First-principles data

| compound | symmetry | system | method | remark | density of states within about 0.4 eV of the Fermi level [states/eV per atom] |
|---|---|---|---|---|---|
| Cu3Al | Pm-3n | - | DFT-r2SCAN | - | 0.269 |
| W$_{3}$VS$_{4}$Te$_{4}$ | P3m1 | - | HSE06+D3(BJ) | doubtful | 0.075 |
| W4AlSe8 | F-43m | - | DFT-r2SCAN | - | 0.563 |
| Sn$_{2}$Si$_{5}$C$_{2}$Ge$_{5}$ | P1 | neutral Ge-on-Sn antisite defect (GeSn) (next to 4 Ge), 28 atoms per supercell | HISS | - | 0.066 |
| Ti$_{5}$CuAl$_{4}$ | P4/mmm | - | DFT (LDA) | - | 0.902 |
| Zr2InS4 | P2/m | neutral Zr vacancy (site 1 of 2), 28-atom cell | vdW-DF-cx | - | 0.058 |
| TiTaWRu | P4mm | Hf atom occupying a Ti lattice site (HfTi), 1 in every 8 substituted | r2SCAN+rVV10 | - | 0.536 |
| Ti$_{6}$V$_{2}$CN$_{3}$ | Cm | P atom occupying a N lattice site (P$_{\mathrm{N}}$) (site 2 of 3), dopant: P, 11.1% | BEEF-vdW | - | 0.690 |